Calculations on substitutional C on the O site paired with substitutional Sn on the Hf site in monoclinic HfO2 [P21/c] (O site in a shell of 3 Hf, mean radius 2.08 Å, charge states 0 and -1 with net moments of 2 μB and 1 μB respectively, the -1 state being metastable) with r²SCAN + one-dimensional multiphonon theory with HSE06 coupling (remark: one charge is never the lowest (negative U); the spin is unsure; such values missed their lab check badly, and real capture can be far faster) yield a direct non-radiative multiphonon capture cross-section for electrons at 300 K, defect initially in charge state 0 of 3.2e-20 cm².